According to PBEsol ΔSCF on r2SCAN+rVV10 geometries, a Cl atom (in Cl5Si2; bonded to Si; Cl-Si 2.23 Å) of the adsorbed product of the step O-H* + Si2Cl6 → O-Si(SiCl3)Cl2* + HCl (SiCl3 = trichlorosilyl) on hydroxylated monoclinic HfO2(001), with 7.6 bridging OH per nm² (coverage 0.95 per nm²) (remark: not checked against measurements; the product may have lower forms) has a Cl 2p3/2 core-level shift (CLS) from the line of Cl bound to Si in gas-phase Si2Cl6 of -3.21 eV.